DFT results

| crystal | case | functional | remark | isotropic part of the ¹³⁹La hyperfine tensor [MHz] | ¹³⁹La dipolar hyperfine term A_dip (A∥ = A_iso + 2A_dip) [MHz] |
|---|---|---|---|---|---|
| hexagonal lanthanum sesquioxide | Y substituting for La neighboring Y substituting for La, charge -1, spin 1/2, about C1 symmetry, nucleus: La with 7 O at 2.34 to 2.93 Å, 3.79 Å from the atom with the most spin | r2SCAN on HSE06 geometries | the defect's images may have set the spin's place; the isotropic part lacks core polarization | 3.18 | 4.72 |